Computed values

At the PBE+D3(BJ) level, Bi₂Sb₂SnTe₇ (P3̄m1, No. 164) (at 1.5 GPa) shows a unit cell dimension a of 4.309 Å, a unit-cell parameter c of 23.30 Å, a volumetric mass density of 7.416 g cm⁻³, an average nearest-neighbour interatomic distance of 3.053 Å, a shortest Te–X distance (X in the first shell) of 3.004 Å and a longest Te bond length in the first coordination shell of 3.220 Å.

At the DFT-PBE level, NbP (P6̄m2, No. 187) shows a V/N of 16 Å^3/atom.

At the DFT-PBE level, C₂Hf₂NTi (I4mm, No. 107) (-4.5% uniaxial strain along [110]) shows an average DOS within approximately ±0.2 eV of the Fermi level of 0.233 states/eV per atom.

At the DFT (LDA) level, Co₂Li₃NiO₆ (C2/m, No. 12) shows a magnetic moment per atom of 0.1 μ_B/atom.